Calculations on the reaction O-ZrCl3* + H2O → O-ZrCl2(OH)* + HCl (co-reactant's ligand exchange; following O-H* + ZrCl4 → O-ZrCl3* + HCl; the grafted Zr is bonded to one O and one OH of the surface) on α-cristobalite SiO₂(101) terminated by 4.9 non-geminal single silanol groups per nm² (1.63 nm² cell) with HSE06-D3(BJ)//r²SCAN+rVV10 (remark: not checked against measurements) yield an adsorption energy before reaction (negative if bound) of -0.93 eV, a reaction energy (from the separated reactants to the separated products) of 0.32 eV, a reaction energy (from the separated reactants to the adsorbed products, before desorption) of 0.09 eV and a desorption energy of the gaseous product of 0.23 eV.
With rev-vdW-DF2, we obtain for an adlayer of atomic N on Co/Si-terminated CoSi2(110) (1.21 nm² cell) (remark: the surface itself rearranges; lies above a mixture of thinner and denser layers in rev-vdW-DF2) a work function (7.4 per nm²) of 6.28 eV and a mean Bader charge per adsorbate (7.4 per nm²) of -1.99 e.
Calculations on thermal-mode ALD of WSi₂, step 1 WBr₅, step 2 Si₃H₈, on the Si-terminated tetragonal WSi₂(112) growth surface (doses: 10 Pa for 2 s then 100 Pa for 10 s, with 5 s purges) with a mean-field microkinetic model on RPBE//rev-vdW-DF2 (worse than guessing on published processes) (remark: this model missed its lab check; growth from the precursor alone may be false; some by-products' volatility is assumed; saturation is unsure, as dense layers rebuild the surface; no growth of WSi2; that may be false, as this functional puts deposition too far uphill) yield a net Si growth per cycle (200 °C) of -0.049 atoms/nm², a net W growth per cycle (200 °C) of -0.025 atoms/nm², a net Si growth per cycle (300 °C) of 0.00 atoms/nm² and a net W growth per cycle (300 °C) of 0.00 atoms/nm².
Calculations on a Hᵢ center in bromellite (BeO) (charge -1, atom: Be with 1 H at 1.43 Å and 4 O at 1.68 to 1.85 Å, 1.4 Å from the defect) with r2SCAN yield a Bader charge of Be (ground state) of 1.72 e and a change in the Bader charge of Be (from the perfect crystal) of 0.00 e.
With scalar-relativistic MP2, we obtain for a neutral B atom interacting with a neutral Sr atom in vacuum (lowest electronic state found, relative to the separate atoms) (remark: not checked against measurements) an interaction energy (1.5 Å apart) of 6.572 eV, an interaction energy (1.6 Å apart) of 4.744 eV, an interaction energy (1.8 Å apart) of 2.465 eV, an interaction energy (2 Å apart) of 0.706 eV and an interaction energy (2.2 Å apart) of -0.149 eV.
Calculations on P(C)-V(C) in 4H-SiC (4H polytype, charge 0, spin 1/2, on the hexagonal site of C and the quasi-cubic site of C, about Cs symmetry, nucleus: Si with 2 C at 1.95 Å, 1 P at 2.26 Å and 1 Si at 2.37 Å, 2.83 Å from the atom with the most spin) with HSE06 (remark: this charge is never the stable one; the isotropic part lacks core polarization) yield a principal ²⁹Si hyperfine value (smallest in size) of -0.44 MHz, a principal ²⁹Si hyperfine value (middle in size) of 10.5 MHz and a principal ²⁹Si hyperfine value (largest in size) of 13.0 MHz.
Calculations on the gas-phase dissociation CF2=CFCH=CH2 → CF2CFCHCH + H (parent molecule: 1,1,2-trifluoro-1,3-butadiene) with B2GP-PLYP-D3(BJ)//ωB97X-D3(BJ) (remark: not checked against measurements) yield a bond dissociation energy at 0 K of 4.81 eV.
Calculations on an O atom (bonded to 1 In and 3 Zn; 3.10 Å from the defect) at an O vacancy (charge +2; the missing O was bonded to 1 In, 1 Ga and 1 Zn; nearest metals In at 2.6 Å, Zn at 2.7 Å, Zn at 2.8 Å, Ga at 2.9 Å and In at 3.1 Å) in a-InGaZnO₄ model prepared by cooling at 270 K/ps with r2SCAN (remark: not checked against measurements; a learned potential made the glass; includes a lasting rearrangement of the glass; without the cell's charged background, about 0.2 eV higher per unit of positive charge; with the core hole its sign may differ) yield an initial-state O 1s binding-energy shift (relative to its element's mean in the defect-free film) of -0.04 eV and an initial-state O 1s binding-energy shift (relative to the same atom without the defect) of 0.45 eV.